Computed values

| Compound | Space group | System | Functional | Remark | Surface formation energy [J/m2] |
|---|---|---|---|---|---|
| monoclinic Al2Ti5 | C2/m | (010) face | r2SCAN meta-GGA | - | 1.9 |
| triclinic FeSr2N2 | P-1 | (110) face | r2SCAN meta-GGA | - | 0.9 |
| KScS2 | R-3m | (10-17) surface | r²SCAN+rVV10 | - | 0.6 |
| orthorhombic NiTaRb2Se4 | Fddd | (100) face | r2SCAN meta-GGA | - | 0.1 |
| hexagonal Ga2Pt3La | P6/mmm | (20-21) face | r2SCAN meta-GGA | - | 1.2 |
| triclinic Ga16Ag15KSe24S8 | P1 | (1-10) face | r2SCAN meta-GGA | - | 0.4 |
| triclinic SnNa2O2 | P-1 | (010) face | r²SCAN+rVV10 | - | 0.5 |
| MnAl2Si | P42nm | (101) surface, no spin | r2SCAN meta-GGA | may be polar | 1.9 |